First-principles data

rhombohedral C3 Si4 Sn3 (#160), +3% equibiaxial strain in (0001) | HISS | computed E_gap 0.00 eV
tetragonal O6 Pb2 Sc1 Ta1 (#123) | PBEsol | frequency of the lowest Γ-point optical mode (negative values denote imaginary frequencies) -132.5 1/cm | mean electronic dielectric constant ε_∞ 7.099 | long-wavelength refractive index n_∞ averaged over polarisation directions 2.664; vs measured: O6 Pb2 Sc1 Ta1 (perovskite): refractive index 2.443 (single crystal, at 700 nm, prism critical angle)